Calculated properties

When an O atom (bonded to 3 In and 1 Zn; 2.46 Å from the defect) at an O vacancy holding one H (charge -1; as H on metal; the missing O was bonded to 2 In and 1 Zn; nearest metals In at 2.0 Å, In at 2.1 Å, Zn at 2.4 Å, Ga at 2.8 Å and Ga at 2.9 Å) in amorphous InGaZnO4 is calculated with r2SCAN meta-GGA (remark: not checked against measurements; a learned potential made the glass; metals trap two of the electrons, and in HSE06 such forms are almost never as stable as charge +1; without the cell's charged background, about 0.2 eV higher per unit of positive charge; with the core hole its sign may differ), the initial-state O 1s core-level binding energy shift relative to the O average in the defect-free film is -0.22 eV and the O 1s BE shift (initial state only, same atom, defective minus pristine) is -0.18 eV.
We ran RPBE on a vacant Ni site adjacent to W substituting for Ni (Va_Ni–W_Ni) in MnP-type nickel monosilicide (at the global minimum of its migration energy profile) (remark: a rival form or path lies close; not checked against measurements) and found that its minimum principal component of the elastic dipole tensor (positive = expansive) is -0.5 eV, its intermediate eigenvalue of the elastic dipole tensor (positive for lattice expansion) is 3.7 eV and its elastic dipole tensor, max. principal value (> 0 for expansion) is 6.6 eV.
We ran r²SCAN+rVV10 on one Si atom + free-standing SV graphene (one C vacancy) (remark: r2SCAN+rVV10 missed the one such barrier measured; only between two bound sites, not for getting free) and found that its activation barrier for migration from the landing site through the 2D layer is 0.72 eV.
When SiN(C(CH3)(NCH(CH3)2))(CH(CH3)2) adsorbed on Co/Si-terminated CoSi2(110) is calculated with rev-vdW-DF2, the nearest surface Co distance from adsorbate N is 2.03 Å, the nearest surface Co distance from adsorbate Si is 2.41 Å, the nearest-neighbour distance from adsorbate Si to surface Si is 2.60 Å, the maximum C–C bond distance in the adsorbate is 1.53 Å, the longest C–N bond in the adsorbed species is 1.50 Å and the d(N–Si) in the adsorbate is 1.79 Å.
When the gas-phase reaction SiCl3(OtBu) → SiCl3 + OtBu is calculated with a collision-limit estimate on ωB97M(2)//PBE0-D3(BJ) (remark: not checked against measurements), the upper-bound log10 k(p→∞) at 200 °C, with k in s⁻¹ is -35.6, the upper-bound log10 k(p→∞) at 300 °C, with k in s⁻¹ is -25.9 and the upper-bound log10 k(p→∞) at 400 °C, with k in s⁻¹ is -19.1.
When Nb2AlC MAX phase in P63/mmc (r2SCAN structure) is calculated with HSE06 + Boltzmann transport with a constant relaxation time (remark: the same calculation in r2SCAN missed its lab check on Hall coefficients for a constant mean free path; so anisotropic that a polycrystal's value can lie far from the mean), the ordinary Hall coefficient for B ∥ a and ωcτ ≪ 1 at 295 K (RH < 0 for electrons) is -4.40 ×10⁻¹⁰ m³/C, the 295 K low-field ordinary Hall coefficient (B along c, electrons negative, holes positive) is -0.293 ×10⁻¹⁰ m³/C and the ordinary RH at 295 K (low-field limit, directional average, negative if electron-like) is -3.03 ×10⁻¹⁰ m³/C.
We ran HSE06 hybrid DFT on C at an interstitial site (C_i) in monoclinic hafnium dioxide (charge -1, spin 1/2, about C1 symmetry, nucleus: O with 4 Hf at 2.12 to 2.32 Å, 2.64 Å from the atom with the most spin) (remark: this charge is never the stable one; the sign means little, as η is near 1) and found that its quadrupolar coupling constant χ of oxygen-17 is 0.52 MHz and its EFG asymmetry parameter η is 0.96.
When substitutional Fe on the W site with an adjacent H adatom in freestanding single-layer 2H-WSe2 is calculated with rev-vdW-DF2 (remark: the same atoms are lower as another defect; its spin or shape changed in this method; such values missed their lab check), the E(+/0) - E_VBM is 0.32 eV, the E_CBM - E(+/0) is 1.28 eV, the (+1/0) transition level referenced to vacuum is -5.00 eV, the E(0/-) - E_VBM is 1.17 eV, the E_CBM - E(0/-) is 0.43 eV and the (0/-1) transition level referenced to vacuum is -4.14 eV.